Ta(HF)(NH) adsorbed on the N-terminated (10-11) surface of ε-TaN by rev-vdW-DF2 (remark: this method missed its lab check; some starts fell apart, so it may be short-lived) → E_f (vs. Ta(s), HF(g), NH3(g), H2(g)) -1.19 eV
CoAl (space group Pm-3m), B trapped at a vacancy of Co, B next to 8 Al and 6 Co by r²SCAN+rVV10 on rescaled r²SCAN geometries (remark: not checked against measurements; run without spin, though r2SCAN would give the crystal moments) → ZPE-uncorrected E_bind(B_i–vacancy) with attraction taken as positive 1.56 eV, B–vacancy binding energy (relative to interstitial B, positive for attraction, with r2SCAN ZPE correction) 1.65 eV
iridium monosilicide (space group Pnma), unsupported (001) film with a thickness of 0.63 nm, made, 8 atomic planes, both surfaces ending in Si 0.89 Å above the adjacent Ir plane as cut by r2SCAN meta-GGA → relaxed interlayer distance between layers 1 and 2 from the top 0.874 angstrom, relaxed interlayer distance between layers 2 and 3 from the top 0.301 angstrom, relaxed interlayer distance between layers 3 and 4 from the top 1.083 angstrom
4-atom Cu cluster on hydroxylated monoclinic HfO2(-111), with 2.3 terminal OH and 2.3 bridging OH per nm², lowest-energy geometry found, no chemical reaction with the support by HSE06+D3(BJ)//r²SCAN+rVV10 (remark: the same calculation in r2SCAN+rVV10 missed its lab check) → energy released per atom when isolated adatoms aggregate into the cluster (positive if exothermic) 1.23 eV, mean adsorption energy per atom relative to free atoms (positive = exothermic) 2.31 eV, binding energy relative to separate adsorbed clusters of 2 and 2 atoms (positive if bound) 0.86 eV
reaction H2* → 2 H* on Ru(0001) precovered with 1.3 cymene per nm², 1.59 nm² cell, cymene: p-cymene by harmonic transition-state theory on r²SCAN+rVV10//rev-vdW-DF2 (remark: the same calculation in rev-vdW-DF2 missed its lab check on clean surfaces' barriers) → log10 of the reverse rate coefficient in s⁻¹ per surface site at 300 °C, for unit coverages of the reacting species 6.2, log10 of the reactive uptake coefficient at 300 °C, excluding site blocking by the layer 0.0
gas-phase protolysis CoCp2 + CH3OH → Co(CH3O)Cp + CpH by ωB97X-D3(BJ) → Co-O bond length in the first product (bond formed by the reaction) 1.77 angstrom, first-product Mayer bond order for the newly created Co–O bond 0.96, q_Hirshfeld(Co) in product 1 0.37 e, new H–C bond length in the second product 1.11 angstrom, Mayer's bond order for the new hydrogen-carbon bond in the second-listed product 0.92
*TiF4 → *TiF3 + *F on C54-TiSi2(111) (Si-terminated) by rev-vdW-DF2 (remark: an earlier saddle may be higher) → Ti–F distance in the transition state, breaking bond 2.65 angstrom, TS imaginary mode frequency with a frozen slab (absolute value) 42 cm-1, net Bader charge of the adsorbate at the transition state -0.80 e, zero-point vibrational energy correction to the forward reaction barrier -0.02 eV
SiBr3Cl adsorbed on Si-terminated TiSi(210) (axes b < c < a) by rev-vdW-DF2 (remark: this method missed its lab check on binding energies) → Gibbs free energy change on adsorption (harmonic) at 200 °C and 10 Pa 0.55 eV, Gibbs free energy change on adsorption (harmonic) at 300 °C and 10 Pa 0.81 eV, Gibbs free energy change on adsorption (harmonic) at 400 °C and 10 Pa 1.06 eV
MoO2Br2 adsorbed on Mo(110) precovered with 7.1 NH per nm², 1.12 nm² cell by rev-vdW-DF2 (remark: this method missed its lab check on clean surfaces; the layer rearranges into a higher form than its reference, and a lower one may exist; the layer has a lower arrangement that the search missed; the search may have missed a lower arrangement of the layer) → binding energy to the surface (negative if bound) -4.81 eV
a free-standing (010) film of 6 cation layers cut from monoclinic (P21/c) ZrO2, with 1 × (O added as a peroxide) on each face per 27 Å² cell by r²SCAN+rVV10 (remark: not checked against measurements) → magnitude of the cation off-centring relative to the anions, parallel to the surface, at the centre of the film 0.046 angstrom, out-of-plane polar displacement of cations relative to anions at the film centre (magnitude) 0.000 angstrom
amorphous InGaZnO4, O atom (neighbours Zn at 1.91 Å (which has 4 O), Zn at 2.06 Å (5 O), In at 2.09 Å (5 O), In at 2.28 Å (6 O)), defect-free, quenched sample 6, 1 eV broadening, energy scale calibrated to ZnO's measured peak by r²SCAN with a full core hole (remark: such values missed their lab check; a learned potential made the glass) → E_onset (O K-edge, σ = 0.25 Mb) 531.62 eV, O K-edge XAS centroid (528–548 eV) 538.83 eV, E_peak (O K-edge XAS, peak 1 of 4) 533.9 eV, O K-edge absorption peak energy (2nd of 4 peaks) 536.5 eV, energy of the 3rd of 4 absorption maxima at the oxygen K edge 538.4 eV, oxygen K-edge absorption peak energy (4th of 4 peaks) 544.6 eV
a-GaZnO (Ga:Zn = 1:2), O atom (bonded to 1 Ga and 2 Zn; 3.75 Å from the defect) at interstitial H (charge +1; as a hydroxyl; nearest metals Ga at 2.4 Å, Zn at 2.5 Å, Zn at 2.6 Å, Ga at 2.8 Å and Zn at 3.1 Å) by HSE06 on r²SCAN geometries (remark: such values missed their lab check; a learned potential made the glass; the sign means little, as η is near 1) → ¹⁷O quadrupolar coupling constant C_Q -5.07 MHz